DFT results

Mg$_2$Pt$_8$Sb in P4/mmm, No. 123 by r²SCAN => Fermi-level density of states g(E$_F$) in the presence of SOC 0.73 per eV per atom
quaternary Heusler MnCoRhSn in F-43m by r²SCAN => Fermi-level density of states g(E$_F$) in the presence of SOC 0.30 per eV per atom
V$_2$WPt$_8$ in C2/m, No. 12 by r²SCAN => Fermi-level density of states g(E$_F$) in the presence of SOC 0.71 per eV per atom, SOC-corrected cohesive energy 5.69 eV per atom
EuScSb in I4/mmm, No. 139 by r2SCAN+rVV10 => Fermi-level density of states g(E$_F$) in the presence of SOC 0.89 per eV per atom
Zr$_3$TiSb$_2$P$_2$ in P3m1, No. 156 by r²SCAN => Fermi-level density of states g(E$_F$) in the presence of SOC 0.28 per eV per atom
RbNiPaTe$_4$ in P2$_1$/m, No. 11 by r2SCAN+rVV10 => Fermi-level density of states g(E$_F$) in the presence of SOC 0.50 per eV per atom
W$_2$Rh$_3$Ir$_3$ in Pm, No. 6 by r²SCAN => Fermi-level density of states g(E$_F$) in the presence of SOC 0.64 per eV per atom, SOC-corrected cohesive energy 6.60 eV per atom
Pt$_3$Ge in Imma, No. 74 by r²SCAN => Fermi-level density of states g(E$_F$) in the presence of SOC 0.17 per eV per atom
Y$_{10}$Ge$_3$Te$_3$ in P$\bar{6}$2m, No. 189 by r²SCAN => Fermi-level density of states g(E$_F$) in the presence of SOC 0.54 per eV per atom
SrPd$_4$CuSn$_2$ in R$\bar{3}$m, No. 166 by r²SCAN => Fermi-level density of states g(E$_F$) in the presence of SOC 0.47 per eV per atom
Zr$_4$Ir$_7$Si$_6$ in Im$\bar{3}$m, No. 229 by r²SCAN => Fermi-level density of states g(E$_F$) in the presence of SOC 0.22 per eV per atom, SOC-corrected cohesive energy 6.65 eV per atom
Ta$_2$MoS$_6$ in C2/m, No. 12 by r2SCAN+rVV10 => Fermi-level density of states g(E$_F$) in the presence of SOC 0.25 per eV per atom
Ba$_2$Pt$_6$GeSi in C2/m, No. 12 by r²SCAN => Fermi-level density of states g(E$_F$) in the presence of SOC 0.27 per eV per atom
L12 LuPt3 in Pm-3m by r²SCAN => Fermi-level density of states g(E$_F$) in the presence of SOC 0.72 per eV per atom, SOC-corrected cohesive energy 5.99 eV per atom
Sr$_5$Bi$_2$ in C2/c, No. 15 by r2SCAN+rVV10 => Fermi-level density of states g(E$_F$) in the presence of SOC 0.41 per eV per atom
Sr$_2$Pt$_4$AuAs$_3$ in P$\bar{4}$m2, No. 115 by r²SCAN => Fermi-level density of states g(E$_F$) in the presence of SOC 0.41 per eV per atom
SrCaSn2 in P4/mmm by r²SCAN => Fermi-level density of states g(E$_F$) in the presence of SOC 0.28 per eV per atom
Pu$_2$Pt in Pnma, No. 62 by r²SCAN => Fermi-level density of states g(E$_F$) in the presence of SOC 2.10 per eV per atom
Ni$_2$PaRuO$_8$ in Cmmm, No. 65 by r2SCAN+U => Fermi-level density of states g(E$_F$) in the presence of SOC 0.22 per eV per atom
YNi$_6$Pt$_6$ in Immm, No. 71 by r²SCAN => Fermi-level density of states g(E$_F$) in the presence of SOC 0.87 per eV per atom, SOC-corrected cohesive energy 5.13 eV per atom
Y$_2$Pt$_3$ZnAl$_4$ in P$\bar{4}$m2, No. 115 by r²SCAN => Fermi-level density of states g(E$_F$) in the presence of SOC 0.56 per eV per atom, SOC-corrected cohesive energy 4.98 eV per atom
Fe8Pt in I4/mmm by r²SCAN => Fermi-level density of states g(E$_F$) in the presence of SOC 0.42 per eV per atom, SOC-corrected cohesive energy 4.77 eV per atom
Sr2Ir2Al in Immm by r²SCAN => Fermi-level density of states g(E$_F$) in the presence of SOC 0.47 per eV per atom
V$_3$Pd$_6$Pt$_2$ in P$\bar{1}$, No. 2 by r²SCAN => Fermi-level density of states g(E$_F$) in the presence of SOC 0.86 per eV per atom